{"formula": "Ge(100)-(2×1), with one H on each dimer atom", "case": "etch step (*Ge)GeCl3 → *GeCl + GeCl2(g) (GeCl2 leaving; once the site has reacted with 2 HCl), 1.28 nm² cell", "xc": "r²SCAN+rVV10", "remark": "may include the relief of strain in an etched pit", "zero point correction to the reaction energy (separated products) [eV]": -0.04}
{"formula": "Si(100)-(2×1):F with one F per dimer atom", "case": "etch step (*Si)2(*SiF)SiF + F2(g) → (*Si)2SiF2 + *SiF2 (F2 breaking the Si-Si dimer bond; doped with P; P in place of a subsurface Si, two bonds from the site), periodic slab with a lateral area of 1.18 nm²", "xc": "r²SCAN+rVV10", "remark": "a state is metallic, and so sensitive to the k-mesh; for very heavy doping, and the dopant's effect is uncertain by about 0.1 eV", "ΔE_ZPE for forming the product from the separated reactants [eV]": 0.08}